Simulation summary

Task: estimate the DFT-PBEsol result for GaAlNP in Pmm2 (+2% biaxial strain in the (001) plane).
Answer: a 3.558 Å, b-axis lattice constant 3.601 Å, unit cell dimension c 4.781 Å, theoretical density 3.841 g/cm³, average nearest-neighbor distance ⟨dNN⟩ 2.077 Å and shortest Ga–X distance (X in the first shell) 2.082 Å

Q: What does DFT-r2SCAN give for Sc2In2Al3N7 in R3m (-1% biaxial strain in the (0001) plane)?
A: The a is 3.053 Å, the unit cell dimension c is 53.37 Å, the theoretical density is 5.763 g/cm³, the average nearest-neighbor distance ⟨dNN⟩ is 2.144 Å, the shortest N–X distance (X in the first shell) is 2.077 Å and the distance from nitrogen to the furthest atom in its first coordination sphere is 2.285 Å.

Q: What does DFT-PBEsol give for Na2Li2SSe in R3m?
A: The a is 4.450 Å, the unit cell dimension c is 21.75 Å, the theoretical density is 2.282 g/cm³ and the average nearest-neighbor distance ⟨dNN⟩ is 2.683 Å.

Task: estimate the PBE+U result for Li2Sr3V4O13 in I4/mmm.
Answer: a 3.859 Å and unit cell dimension c 33.10 Å